gaseous Ir(CO)(PH3), name: carbonyl(phosphine)iridium by CCSD(T)//ωB97X-D3(BJ) (remark: not checked against measurements) => vertical IP 7.85 eV, vertical detachment energy (VDE) of the anion 2.08 eV
gaseous WF6, name: tungsten hexafluoride by B2GP-PLYP-D3(BJ)//ωB97X-D3(BJ) (remark: not checked against measurements; an electronic state is unsure) => vertical IP 15.84 eV
gaseous SiEtCl2, name: dichloro(ethyl)silicon by PBE0-D3(BJ)//ωB97X-D3(BJ) (remark: not checked against measurements) => vertical IP 8.33 eV, AIE 7.21 eV, vertical electron affinity (VEA) 1.18 eV, vertical detachment energy (VDE) of the anion 2.76 eV
gaseous SeCl(SMe), name: chloro(methanethiolato)selenium by CCSD(T)//ωB97X-D3(BJ) (remark: not checked against measurements) => vertical IP 9.06 eV, AIE 8.64 eV, vertical electron affinity (VEA) 0.35 eV, AEA 1.63 eV
gaseous Hf(OMe)4(AsH3), name: (arsine)tetramethoxohafnium by r2SCAN-D4//ωB97X-D3(BJ) (remark: not checked against measurements) => vertical IP 8.29 eV, adiabatic ionization energy (rearranged cation) 7.24 eV, adiabatic electron affinity (anion optimises to a rearranged structure) 0.26 eV, anion VDE (rearranged anion structure) 2.57 eV
gaseous GaMe3(NCMe), name: (acetonitrile)trimethylgallium by r2SCAN-D4//ωB97X-D3(BJ) (remark: not checked against measurements) => vertical IP 8.18 eV, AIE 7.29 eV, AEA 0.36 eV, vertical detachment energy (VDE) of the anion 1.76 eV
gaseous ZnEt(OSiH3), name: ethyl(siloxo)zinc by B2GP-PLYP-D3(BJ)//ωB97X-D3(BJ) (remark: not checked against measurements) => vertical IP 10.20 eV, AIE 9.45 eV, AEA 0.08 eV, vertical detachment energy (VDE) of the anion 1.10 eV
gaseous ZrCl4(PH3), name: tetrachloro(phosphine)zirconium by ωB97M-V//ωB97X-D3(BJ) (remark: not checked against measurements) => vertical IP 10.53 eV, AIE 9.69 eV, vertical electron affinity (VEA) 1.12 eV, AEA 1.61 eV, vertical detachment energy (VDE) of the anion 2.02 eV
gaseous HfCl4(OMe2), name: tetrachloro(dimethyl ether)hafnium by r2SCAN-D4//ωB97X-D3(BJ) (remark: not checked against measurements) => vertical IP 10.15 eV, AIE 9.59 eV, vertical electron affinity (VEA) 0.37 eV, AEA 0.68 eV, vertical detachment energy (VDE) of the anion 1.50 eV
gaseous RhH(PF3)4, name: hydridotetrakis(trifluorophosphine)rhodium by B2GP-PLYP-D3(BJ)//ωB97X-D3(BJ) (remark: not checked against measurements) => vertical IP 9.74 eV, AIE 8.51 eV, AEA 1.02 eV, vertical detachment energy (VDE) of the anion 2.60 eV
gaseous BMe2(OSiH3), name: dimethyl(siloxy)borane by CCSD(T)//ωB97X-D3(BJ) (remark: not checked against measurements) => vertical IP 10.54 eV, AIE 9.59 eV
gaseous As(vinyl)2, name: divinylarsenic by CCSD(T)//ωB97X-D3(BJ) (remark: not checked against measurements) => vertical IP 7.46 eV, AIE 7.43 eV, vertical electron affinity (VEA) 1.18 eV, AEA 1.33 eV, vertical detachment energy (VDE) of the anion 1.32 eV